According to r2SCAN, Ca2YW2O8(AsO4) [I41/a] (at 300 K) has a frequency at which the normalised accumulated lattice thermal conductivity for 100 nm crystallites reaches 50% of 66 1/cm and a frequency at which the normalised accumulated lattice thermal conductivity for 100 nm crystallites reaches 90% of 276 1/cm.

According to r2SCAN+rVV10, CsLuSe2 [R-3m] (at 600 K) has a frequency at which the normalised accumulated lattice thermal conductivity for 100 nm crystallites reaches 50% of 49 1/cm and a frequency at which the normalised accumulated lattice thermal conductivity for 100 nm crystallites reaches 90% of 104 1/cm.

According to r2SCAN, Cd2Si2AsP3 [#5] (temp. 600 K) has a frequency at which the normalised accumulated lattice thermal conductivity for 100 nm crystallites reaches 50% of 48 1/cm and a frequency at which the normalised accumulated lattice thermal conductivity for 100 nm crystallites reaches 90% of 171 1/cm.

At the r2SCAN level, La2SiO4Se [Pbcm] (at 600 K) shows a frequency at which the normalised accumulated lattice thermal conductivity for 100 nm crystallites reaches 50% of 75 1/cm and a frequency at which the normalised accumulated lattice thermal conductivity for 100 nm crystallites reaches 90% of 449 1/cm.

At the r2SCAN level, Eu2BrClF2 [#99] (temp. 600 K) shows a frequency at which the normalised accumulated lattice thermal conductivity for 100 nm crystallites reaches 50% of 52 1/cm and a frequency at which the normalised accumulated lattice thermal conductivity for 100 nm crystallites reaches 90% of 229 1/cm.

At the r2SCAN+rVV10 level, TaCoTe2 [#156] (temp. 300 K) shows a frequency at which the normalised accumulated lattice thermal conductivity for 100 nm crystallites reaches 50% of 64 1/cm and a frequency at which the normalised accumulated lattice thermal conductivity for 100 nm crystallites reaches 90% of 101 1/cm.

At the r2SCAN+U level, bismuth chromite [#15] (temp. 600 K) shows a frequency at which the normalised accumulated lattice thermal conductivity for 100 nm crystallites reaches 50% of 59 1/cm and a frequency at which the normalised accumulated lattice thermal conductivity for 100 nm crystallites reaches 90% of 304 1/cm.

According to r2SCAN+rVV10, Al2Se3 [P3m1] (at 600 K) has a frequency at which the normalised accumulated lattice thermal conductivity for 100 nm crystallites reaches 50% of 75 1/cm and a frequency at which the normalised accumulated lattice thermal conductivity for 100 nm crystallites reaches 90% of 130 1/cm.

At the r2SCAN+rVV10 level, lead sesquioxide [#148] (temp. 300 K) shows a frequency at which the normalised accumulated lattice thermal conductivity for 100 nm crystallites reaches 50% of 43 1/cm and a frequency at which the normalised accumulated lattice thermal conductivity for 100 nm crystallites reaches 90% of 205 1/cm.

According to r2SCAN+rVV10, Ca2Sr2SbAsO [#107] (temp. 300 K) has a frequency at which the normalised accumulated lattice thermal conductivity for 100 nm crystallites reaches 50% of 75 1/cm and a frequency at which the normalised accumulated lattice thermal conductivity for 100 nm crystallites reaches 90% of 242 1/cm.

At the r2SCAN level, BiAgSr2O6 [#14] (temp. 300 K) shows a frequency at which the normalised accumulated lattice thermal conductivity for 100 nm crystallites reaches 50% of 55 1/cm and a frequency at which the normalised accumulated lattice thermal conductivity for 100 nm crystallites reaches 90% of 157 1/cm.

At the r2SCAN+U level, manganese uranate [#74] (temp. 600 K) shows a frequency at which the normalised accumulated lattice thermal conductivity for 100 nm crystallites reaches 50% of 81 1/cm and a frequency at which the normalised accumulated lattice thermal conductivity for 100 nm crystallites reaches 90% of 440 1/cm.

According to r2SCAN, wurtzite BeS [P63mc] (at 300 K) has a frequency at which the normalised accumulated lattice thermal conductivity for 100 nm crystallites reaches 50% of 206 1/cm and a frequency at which the normalised accumulated lattice thermal conductivity for 100 nm crystallites reaches 90% of 286 1/cm.

At the r2SCAN level, Zn3(AsO4)2 [P21/c] (at 300 K) shows a frequency at which the normalised accumulated lattice thermal conductivity for 100 nm crystallites reaches 50% of 59 1/cm and a frequency at which the normalised accumulated lattice thermal conductivity for 100 nm crystallites reaches 90% of 277 1/cm.

According to r2SCAN+U, Ni2CoP2O8 [#4] (temp. 600 K) has a frequency at which the normalised accumulated lattice thermal conductivity for 100 nm crystallites reaches 50% of 76 1/cm and a frequency at which the normalised accumulated lattice thermal conductivity for 100 nm crystallites reaches 90% of 176 1/cm.

At the r2SCAN level, Zn3TeS2 [#9] (temp. 300 K) shows a frequency at which the normalised accumulated lattice thermal conductivity for 100 nm crystallites reaches 50% of 52 1/cm and a frequency at which the normalised accumulated lattice thermal conductivity for 100 nm crystallites reaches 90% of 122 1/cm.

According to r2SCAN, YP5O14 [C2/c] (at 300 K) has a frequency at which the normalised accumulated lattice thermal conductivity for 100 nm crystallites reaches 50% of 50 1/cm and a frequency at which the normalised accumulated lattice thermal conductivity for 100 nm crystallites reaches 90% of 249 1/cm.

At the r2SCAN+rVV10 level, Rb2Ge2S5 [#15] (temp. 300 K) shows a frequency at which the normalised accumulated lattice thermal conductivity for 100 nm crystallites reaches 50% of 23 1/cm and a frequency at which the normalised accumulated lattice thermal conductivity for 100 nm crystallites reaches 90% of 75 1/cm.

According to r2SCAN, ScInP2O8 [#119] (temp. 300 K) has a frequency at which the normalised accumulated lattice thermal conductivity for 100 nm crystallites reaches 50% of 107 1/cm and a frequency at which the normalised accumulated lattice thermal conductivity for 100 nm crystallites reaches 90% of 298 1/cm.

According to r2SCAN, ScAu3O6 [#2] (temp. 300 K) has a frequency at which the normalised accumulated lattice thermal conductivity for 100 nm crystallites reaches 50% of 73 1/cm and a frequency at which the normalised accumulated lattice thermal conductivity for 100 nm crystallites reaches 90% of 182 1/cm.

At the r2SCAN+rVV10 level, BaSrMgSbP [Cmc21] (at 600 K) shows a frequency at which the normalised accumulated lattice thermal conductivity for 100 nm crystallites reaches 50% of 49 1/cm and a frequency at which the normalised accumulated lattice thermal conductivity for 100 nm crystallites reaches 90% of 160 1/cm.

According to r2SCAN+U+rVV10, chromium dibromide [#12] (temp. 300 K) has a frequency at which the normalised accumulated lattice thermal conductivity for 100 nm crystallites reaches 50% of 55 1/cm and a frequency at which the normalised accumulated lattice thermal conductivity for 100 nm crystallites reaches 90% of 109 1/cm.

According to r2SCAN, α-zinc metaphosphate [#15] (temp. 300 K) has a frequency at which the normalised accumulated lattice thermal conductivity for 100 nm crystallites reaches 50% of 117 1/cm and a frequency at which the normalised accumulated lattice thermal conductivity for 100 nm crystallites reaches 90% of 517 1/cm.

At the r2SCAN level, matlockite-type calcium hydride chloride (temp. 300 K) shows a frequency at which the normalised accumulated lattice thermal conductivity for 100 nm crystallites reaches 50% of 129 1/cm and a frequency at which the normalised accumulated lattice thermal conductivity for 100 nm crystallites reaches 90% of 188 1/cm.

According to r2SCAN, Sr2CuO2F2 [I4/mmm] (at 600 K) has a frequency at which the normalised accumulated lattice thermal conductivity for 100 nm crystallites reaches 50% of 98 1/cm and a frequency at which the normalised accumulated lattice thermal conductivity for 100 nm crystallites reaches 90% of 279 1/cm.

According to r2SCAN, Al4GaP5 [#44] (temp. 600 K) has a frequency at which the normalised accumulated lattice thermal conductivity for 100 nm crystallites reaches 50% of 115 1/cm and a frequency at which the normalised accumulated lattice thermal conductivity for 100 nm crystallites reaches 90% of 228 1/cm.

At the r2SCAN+U level, FeLi2F5 [#15] (temp. 300 K) shows a frequency at which the normalised accumulated lattice thermal conductivity for 100 nm crystallites reaches 50% of 73 1/cm and a frequency at which the normalised accumulated lattice thermal conductivity for 100 nm crystallites reaches 90% of 310 1/cm.

At the r2SCAN level, Al4Ba3O9 [#2] (temp. 600 K) shows a frequency at which the normalised accumulated lattice thermal conductivity for 100 nm crystallites reaches 50% of 46 1/cm and a frequency at which the normalised accumulated lattice thermal conductivity for 100 nm crystallites reaches 90% of 369 1/cm.

According to r2SCAN, BeCd4S5 [#82] (temp. 300 K) has a frequency at which the normalised accumulated lattice thermal conductivity for 100 nm crystallites reaches 50% of 41 1/cm and a frequency at which the normalised accumulated lattice thermal conductivity for 100 nm crystallites reaches 90% of 91 1/cm.

According to r2SCAN+rVV10, SnAgLa3Se7 [#173] (temp. 600 K) has a frequency at which the normalised accumulated lattice thermal conductivity for 100 nm crystallites reaches 50% of 33 1/cm and a frequency at which the normalised accumulated lattice thermal conductivity for 100 nm crystallites reaches 90% of 86 1/cm.

At the r2SCAN level, KSbP2O8 [#148] (temp. 300 K) shows a frequency at which the normalised accumulated lattice thermal conductivity for 100 nm crystallites reaches 50% of 62 1/cm and a frequency at which the normalised accumulated lattice thermal conductivity for 100 nm crystallites reaches 90% of 298 1/cm.

According to r2SCAN+rVV10, Rb6OBr4 [#167] (temp. 300 K) has a frequency at which the normalised accumulated lattice thermal conductivity for 100 nm crystallites reaches 50% of 27 1/cm and a frequency at which the normalised accumulated lattice thermal conductivity for 100 nm crystallites reaches 90% of 82 1/cm.